Calculated properties

We ran PBEsol ΔSCF on r2SCAN+rVV10 geometries on an O atom (in OH; bonded to H, and to Si of the surface) of reacted OH (bonded to the surface, from which CH3 came loose) on a-SiO2 (4.1 Si-CH3/nm²) (coverage 0.69 × 10¹⁴ cm⁻²) (remark: its lab check passed, but had no case like this; one small patch, and a learned potential made the glass; other products may be lower) and found that its core-level O 1s binding energy (from the vacuum level of the adsorbate-free surface, calibrated to one measured line) is 537.69 eV and its core-level O 1s binding-energy shift (relative to the substrate's own line) is 0.39 eV.